compound	space group	functional	r2SCAN band gap without spin-orbit coupling [eV]	measured
Li2BaZrF8 (lithium barium zirconium fluoride)	No. 82	DFT-r2SCAN	6.78	-
VSbF10	P-1	DFT-r2SCAN	3.01	-
Ba3WO6	P1	DFT-r2SCAN	3.36	-
wadsleyite (Mg2SiO4)	Imma	DFT-r2SCAN	5.59	Mg2SiO4 (forsterite, Pnma): optical gap 7.5 eV (single crystal, onset of absorption, possibly excitonic, band gap may be higher, optical transmission)
Rb2PbCr2O8	R-3m	DFT-r2SCAN	2.66	-
Sr2AcPaSb4 (strontium actinium protactinium antimonide)	No. 10	DFT-r2SCAN	0.43	-
Mg3P2	R-3c	DFT-r2SCAN	1.67	Mg3P2 (Ia-3): band gap 1.6 eV (approximate value)
C14H20O2	P21/c	DFT-r2SCAN	1.71	-
RbHgCl3	C2/m	DFT-r2SCAN	3.18	-
C8H6N2O2	No. 2	DFT-r2SCAN	2.19	-
TlCrO4Br	No. 12	DFT-r2SCAN	1.73	-
Tl3BrF2	No. 11	DFT-r2SCAN	3.26	-
C9H11NO5	No. 4	DFT-r2SCAN	4.71	-
Ba2InTaS6 (barium indium tantalum sulfide)	No. 14	DFT-r2SCAN	1.24	-
ordered Cs0.5Na0.5MgBi	No. 99	DFT-r2SCAN	0.62	-
Na3CoH6	Pnma	DFT-r2SCAN	2.52	-
K2NaGa3F12 (potassium sodium gallium fluoride)	No. 166	DFT-r2SCAN	6.37	-
caesium chromate	No. 62	DFT-r2SCAN	3.49	-
C4H8N2O2S	No. 2	DFT-r2SCAN	2.70	-
Ga2PoSe2	No. 109	DFT-r2SCAN	1.71	-
FrNa2AsS4	No. 121	DFT-r2SCAN	2.41	-
BaGa2SiO6	No. 15	DFT-r2SCAN	3.58	-
Sr2MgTeO6	No. 12	DFT-r2SCAN	3.53	-
Ba2BiAlSe5	Cmc21	DFT-r2SCAN	2.06	-